Within HSE06 ΔSCF on r2SCAN+rVV10 geometries, a surface Zn atom (bonded to 4 O; 2.6 Å below the adsorbate-free surface's top heavy atom) beside intact adsorbed ZnCl2 on amorphous InGaZnO4 with 6.9 OH groups/nm² (at a coverage of 0.86/nm²) (remark: its lab check passed, but had no case like this; one small patch, and a learned potential made the glass; the surface is metastable, as it has a lower form; its calibration, in a metal, may not carry over; a bond of the surface opens) is found to have a core-level Zn 2p3/2 binding energy (from the vacuum level of the adsorbate-free surface, calibrated to one measured line) of 1026.02 eV.
A surface Zn atom (bonded to 3 O, and to N of the adsorbate; 1.1 Å below the adsorbate-free surface's top heavy atom) beside the adsorbed product of the step O-H* + Zr(NMe2)4 → O-Zr(NMe2)3* + HNMe2 on hydroxylated wurtzite ZnO(0001) with a bridging OH density of 5.6 × 10¹⁴ cm⁻² (at a coverage of 0.92/nm²) was studied in PBEsol ΔSCF on r2SCAN+rVV10 geometries (remark: its lab check passed, but had no case like this; the slab has an unscreened polarization field; the slab's own field lowers the top's lines by roughly 0.2 eV against the substrate's; its calibration, in a metal, may not carry over; the product may have lower forms), where its core-level Zn 2p3/2 binding energy (from the vacuum level of the adsorbate-free surface, calibrated to one measured line) equals 1024.19 eV.